At the ωB97M-V//PBE0-D3(BJ) level, the gas-phase reaction TiCl3(NHtBu) → TiCl3(NH2) + Me2C=CH2 (remark: not checked against measurements) shows a Gibbs energy of reaction at 500 K and 1 bar of -14 kJ/mol.